When the initial uptake of dicarbonyl(cyclopentadienyl)(ethyl)ruthenium after the inhibitor (dimethylamino)trimethylsilane (100 Pa; a full layer wherever it stays) on bare Ru(0001) surface versus a methylated amorphous SiO$_2$ surface used to model SiOCH, with 2.8 Si-CH$_3$ and 1.4 OH per nm² (precursor at 10 Pa) is calculated with transition-state theory on optB88-vdW//r2SCAN+rVV10 (no better than guessing on published processes) (remark: r2SCAN+rVV10 missed its lab check on sticking probabilities; first steps on ideal surfaces, not a film's selectivity; one patch of a glass that a learned potential made; the slab may have a lower form; this approach missed its lab check on selectivity; uptake on Ru(0001) is rough), the log10 of the uptake rate ratio of Ru(0001) to SiOCH at 150 °C is 11.0, the log10 of the uptake rate ratio of Ru(0001) to SiOCH at 250 °C is 8.2 and the log10 of the uptake rate ratio of Ru(0001) to SiOCH at 350 °C is 6.7.